## F/Si(100) at a coverage of 13.5 atoms/nm² (starting from the clean p(2×2) buckled-dimer surface), one impact of a neutral 75 eV Ar atom, incident along the normal, aimed at a point 0.1 Å from the middle of the widest gap between the top atoms, on a line that passes 1.44 Å from F 0.5 Å below the top and 0.89 Å from Si 3.5 Å below the top, slab at 0 K
r2SCAN molecular dynamics results
remark: the slab is thin for this impact; one trajectory, not a mean
largest depth attained by Ar along the inward normal from the uppermost host atom (negative above it): 4.75 Å

## β-phase Si3N4(0001) with NH2 at 6.0 and NH at 6.0 per nm², following replacement of 4.0 NH2 per nm² with F, one impact of a neutral 50 eV Ar atom, incident along the normal, aimed at a point 0.1 Å from the highest Si atom, on a line that passes 0.54 Å from H 0.8 Å above the top and 0.95 Å from N at the top, slab at 0 K
r2SCAN molecular dynamics results
remark: one trajectory, not a mean
largest depth attained by Ar along the inward normal from the uppermost host atom (negative above it): 0.43 Å
minimum over time of the distance from the projectile to the nearest F atom: 2.03 Å
minimum over time of the distance from the projectile to the nearest H atom: 1.33 Å
minimum over time of the distance from the projectile to the nearest N atom: 1.74 Å
minimum over time of the distance from the projectile to the nearest Si atom: 1.59 Å
max. recoil KE of any Si slab atom: 5.93 eV

## single-layer WSe2 nanosheet, one impact of a neutral 15 eV Ar atom, incident along the normal, aimed at a point 0.1 Å from the highest atom, which is Se, on a line that passes 0.10 Å from Se at the top and 1.81 Å from W 1.7 Å below the top, slab at 0 K
r2SCAN molecular dynamics results
remark: one trajectory, not a mean
largest depth attained by Ar along the inward normal from the uppermost host atom (negative above it): -1.53 Å
minimum over time of the distance from the projectile to the nearest Se atom: 1.75 Å
max. recoil KE of any Se slab atom: 7.48 eV
max. recoil KE of any W slab atom: 1.92 eV